First-principles data

Compound  Symmetry  Theory  Result
Sc2Hf2N3  C2/m  r2SCAN  Sc 3d PDOS at E_F (states/eV/Sc atom) 0.46; Hf 5d PDOS at E_F (states/eV/Hf atom) 0.39; N 2p PDOS at E_F (states/eV/N atom) 0.044
YMg11Zn  C2/m  r2SCAN  Y 4d PDOS at E_F (states/eV/Y atom) 1.16; Zn 3d PDOS at E_F (states/eV/Zn atom) 0.004
CsTlPb  Cm  r2SCAN  Tl 6s PDOS at E_F (states/eV/Tl atom) 0.033; Tl 6p PDOS at E_F (states/eV/Tl atom) 0.64; Pb 6s PDOS at E_F (states/eV/Pb atom) 0.016; Pb 6p PDOS at E_F (states/eV/Pb atom) 0.37
La2CoPtC  P4/mmm  r2SCAN  La 5d PDOS at E_F (states/eV/La atom) 0.49; La 4f PDOS at E_F (states/eV/La atom) 0.053; Co 3d PDOS at E_F (states/eV/Co atom) 0.50; Pt 5d PDOS at E_F (states/eV/Pt atom) 0.16; C 2p PDOS at E_F (states/eV/C atom) 0.13
Sc3TiAs4  Cmmm  r2SCAN  Sc 3d PDOS at E_F (states/eV/Sc atom) 0.27; Ti 3d PDOS at E_F (states/eV/Ti atom) 1.26; As 4s PDOS at E_F (states/eV/As atom) 0.003; As 4p PDOS at E_F (states/eV/As atom) 0.088
YPd8Ag2  C2/m  r2SCAN  Y 4d PDOS at E_F (states/eV/Y atom) 0.18; Pd 4d PDOS at E_F (states/eV/Pd atom) 0.66; Ag 4d PDOS at E_F (states/eV/Ag atom) 0.074
In2Ga3Sn  C2/c  r2SCAN  In 5s PDOS at E_F (states/eV/In atom) 0.12; In 5p PDOS at E_F (states/eV/In atom) 0.24; Ga 4s PDOS at E_F (states/eV/Ga atom) 0.096; Ga 4p PDOS at E_F (states/eV/Ga atom) 0.29; Sn 5s PDOS at E_F (states/eV/Sn atom) 0.076; Sn 5p PDOS at E_F (states/eV/Sn atom) 0.40
Nb4Co2C  Fd-3m  r2SCAN  Nb 4d PDOS at E_F (states/eV/Nb atom) 0.58; Co 3d PDOS at E_F (states/eV/Co atom) 1.12; C 2p PDOS at E_F (states/eV/C atom) 0.071
Ti5PdZn6  Immm  r2SCAN  Ti 3d PDOS at E_F (states/eV/Ti atom) 0.91; Pd 4d PDOS at E_F (states/eV/Pd atom) 0.31; Zn 3d PDOS at E_F (states/eV/Zn atom) 0.014
La2AgSi2  P4/mbm  r2SCAN  La 5d PDOS at E_F (states/eV/La atom) 0.89; La 4f PDOS at E_F (states/eV/La atom) 0.056; Ag 4d PDOS at E_F (states/eV/Ag atom) 0.089; Si 3p PDOS at E_F (states/eV/Si atom) 0.28
Ba2PtAu6Bi  C2/m  r2SCAN  Ba 5d PDOS at E_F (states/eV/Ba atom) 0.32; Pt 5d PDOS at E_F (states/eV/Pt atom) 0.33; Au 5d PDOS at E_F (states/eV/Au atom) 0.075; Bi 6s PDOS at E_F (states/eV/Bi atom) 0.022; Bi 6p PDOS at E_F (states/eV/Bi atom) 0.41
CuGe3P4  Pmn21  r2SCAN  Cu 3d PDOS at E_F (states/eV/Cu atom) 0.026; Ge 4s PDOS at E_F (states/eV/Ge atom) 0.064; Ge 4p PDOS at E_F (states/eV/Ge atom) 0.091; P 3p PDOS at E_F (states/eV/P atom) 0.086
La2Pd4Al3Sn  P-4m2  r2SCAN  La 5d PDOS at E_F (states/eV/La atom) 0.92; La 4f PDOS at E_F (states/eV/La atom) 0.089; Pd 4d PDOS at E_F (states/eV/Pd atom) 0.21; Al 3p PDOS at E_F (states/eV/Al atom) 0.71; Sn 5s PDOS at E_F (states/eV/Sn atom) 0.022; Sn 5p PDOS at E_F (states/eV/Sn atom) 0.36
ScIn2  Cmmm  r2SCAN  Sc 3d PDOS at E_F (states/eV/Sc atom) 0.77; In 5s PDOS at E_F (states/eV/In atom) 0.054; In 5p PDOS at E_F (states/eV/In atom) 0.21
Pd2Te3  R-3c  r²SCAN+rVV10  Pd 4d PDOS at E_F (states/eV/Pd atom) 0.31; Te 5s PDOS at E_F (states/eV/Te atom) 0.039; Te 5p PDOS at E_F (states/eV/Te atom) 0.53
Pt3CuSi5  C2/c  r2SCAN  Pt 5d PDOS at E_F (states/eV/Pt atom) 0.14; Cu 3d PDOS at E_F (states/eV/Cu atom) 0.14; Si 3p PDOS at E_F (states/eV/Si atom) 0.26
La2CdIn  Fm-3m  r2SCAN  La 5d PDOS at E_F (states/eV/La atom) 0.82; La 4f PDOS at E_F (states/eV/La atom) 0.070; Cd 4d PDOS at E_F (states/eV/Cd atom) 0.007; In 5s PDOS at E_F (states/eV/In atom) 0.034; In 5p PDOS at E_F (states/eV/In atom) 0.14
Sr2Zn3In6  P-62m  r2SCAN  Sr 4d PDOS at E_F (states/eV/Sr atom) 0.46; Zn 3d PDOS at E_F (states/eV/Zn atom) 0.008; In 5s PDOS at E_F (states/eV/In atom) 0.039; In 5p PDOS at E_F (states/eV/In atom) 0.26
Ni2InSn2  Pmmn  r2SCAN  Ni 3d PDOS at E_F (states/eV/Ni atom) 0.32; In 5s PDOS at E_F (states/eV/In atom) 0.080; In 5p PDOS at E_F (states/eV/In atom) 0.13; Sn 5s PDOS at E_F (states/eV/Sn atom) 0.081; Sn 5p PDOS at E_F (states/eV/Sn atom) 0.17
BaPtTe  P-6m2  r²SCAN+rVV10  Ba 5d PDOS at E_F (states/eV/Ba atom) 0.046; Pt 5d PDOS at E_F (states/eV/Pt atom) 0.041; Te 5s PDOS at E_F (states/eV/Te atom) 0.006; Te 5p PDOS at E_F (states/eV/Te atom) 0.052
Ca2AgGe3  Fddd  r2SCAN  Ca 3d PDOS at E_F (states/eV/Ca atom) 0.20; Ag 4d PDOS at E_F (states/eV/Ag atom) 0.023; Ge 4s PDOS at E_F (states/eV/Ge atom) 0.008; Ge 4p PDOS at E_F (states/eV/Ge atom) 0.20
BiZrGe2O8  I-4m2  r2SCAN  Bi 6s PDOS at E_F (states/eV/Bi atom) 0.62; Bi 6p PDOS at E_F (states/eV/Bi atom) 0.015; Zr 4d PDOS at E_F (states/eV/Zr atom) 0.015; Ge 4s PDOS at E_F (states/eV/Ge atom) 0.006; Ge 4p PDOS at E_F (states/eV/Ge atom) 0.012; O 2p PDOS at E_F (states/eV/O atom) 0.19
CaSc2Au4In  R-3m  r2SCAN  Ca 3d PDOS at E_F (states/eV/Ca atom) 0.20; Sc 3d PDOS at E_F (states/eV/Sc atom) 0.73; Au 5d PDOS at E_F (states/eV/Au atom) 0.059; In 5s PDOS at E_F (states/eV/In atom) 0.024; In 5p PDOS at E_F (states/eV/In atom) 0.36
FePt8Cu2  C2/m  r2SCAN  Fe 3d PDOS at E_F (states/eV/Fe atom) 0.54; Pt 5d PDOS at E_F (states/eV/Pt atom) 0.84; Cu 3d PDOS at E_F (states/eV/Cu atom) 0.24
Ti2VPt  P42/mmc  r2SCAN  Ti 3d PDOS at E_F (states/eV/Ti atom) 1.03; V 3d PDOS at E_F (states/eV/V atom) 1.00; Pt 5d PDOS at E_F (states/eV/Pt atom) 0.25
VFeRh2  I4/mmm  r2SCAN  V 3d PDOS at E_F (states/eV/V atom) 1.14; Fe 3d PDOS at E_F (states/eV/Fe atom) 0.70; Rh 4d PDOS at E_F (states/eV/Rh atom) 0.50
Sc6CoPt5  Cmmm  r2SCAN  Sc 3d PDOS at E_F (states/eV/Sc atom) 0.37; Co 3d PDOS at E_F (states/eV/Co atom) 0.15; Pt 5d PDOS at E_F (states/eV/Pt atom) 0.21
HfFePdAl  F-43m  r2SCAN  Hf 5d PDOS at E_F (states/eV/Hf atom) 0.47; Fe 3d PDOS at E_F (states/eV/Fe atom) 0.76; Pd 4d PDOS at E_F (states/eV/Pd atom) 0.19; Al 3p PDOS at E_F (states/eV/Al atom) 0.22
Sc2CuAu  P4/mmm  r2SCAN  Sc 3d PDOS at E_F (states/eV/Sc atom) 0.82; Cu 3d PDOS at E_F (states/eV/Cu atom) 0.14; Au 5d PDOS at E_F (states/eV/Au atom) 0.075
AmZn3P3  Cmcm  r2SCAN  Am 6d PDOS at E_F (states/eV/Am atom) 0.12; Am 5f PDOS at E_F (states/eV/Am atom) 1.45; Zn 3d PDOS at E_F (states/eV/Zn atom) 0.014; P 3p PDOS at E_F (states/eV/P atom) 0.32
MnPd3  Fm-3m  r2SCAN  Mn 3d PDOS at E_F (states/eV/Mn atom) 0.080; Pd 4d PDOS at E_F (states/eV/Pd atom) 0.22
PtCu4Zn3  Pmma  r2SCAN  Pt 5d PDOS at E_F (states/eV/Pt atom) 0.25; Cu 3d PDOS at E_F (states/eV/Cu atom) 0.093; Zn 3d PDOS at E_F (states/eV/Zn atom) 0.008